First-principles data

ZnLiKTe2 (110) surface (space group C2/m), 8.3 Å film by HSE06 => calculated smallest valence-to-conduction band gap at the same k-point 2.837 eV
Ra2TeH2 (101) surface (space group I4/mmm), 12.7 Å film by TASK (remark: doubtful) => calculated smallest valence-to-conduction band gap at the same k-point 2.320 eV
GaAlB2P4 (space group Cm) by PBEsol => calculated smallest valence-to-conduction band gap at the same k-point 0.800 eV
scandium sesquitelluride (100) surface (space group Fddd), 4.1 Å film by HSEsol => calculated smallest valence-to-conduction band gap at the same k-point 1.559 eV
NaFrH2 (100) surface (space group P4/nmm), 18.0 Å film by HISS => calculated smallest valence-to-conduction band gap at the same k-point 3.670 eV
Pb2Cs2STe2 (010) surface (space group C2/m), 10.5 Å film by HSE06 => calculated smallest valence-to-conduction band gap at the same k-point 1.783 eV
K3Sb2 (110) surface (space group C2/c), 6.4 Å film by vdW-DF-cx (remark: doubtful: the gap is so narrow that the bands may be crossed or inverted) => calculated smallest valence-to-conduction band gap at the same k-point 0.189 eV
Ga2In2BAs5 (100) surface (space group I-4m2), 5.9 Å film by HISS (remark: doubtful: the gap is so narrow that the bands may be crossed or inverted) => calculated smallest valence-to-conduction band gap at the same k-point 0.411 eV
Zn2HgMg2Se5 (100) surface (space group I-4m2), 6.2 Å film by HSE06 => calculated smallest valence-to-conduction band gap at the same k-point 2.266 eV
Mg3S2Se (space group Immm) by HISS => calculated smallest valence-to-conduction band gap at the same k-point 3.774 eV
ordered In0.2Ga0.8As (010) surface (space group Cm), 8.1 Å film by PBEsol => calculated smallest valence-to-conduction band gap at the same k-point 1.139 eV [measured: In0.2Ga0.8As (alloy, F-43m): band gap = 1.13 eV (film, 300 K, direct, epitaxial single crystal on (100) GaAs, n = 1e17 to 1e18 cm-3, electroreflectance)]
Zn2CdSeTe2 (space group I-4m2) by r2SCAN => calculated smallest valence-to-conduction band gap at the same k-point 1.298 eV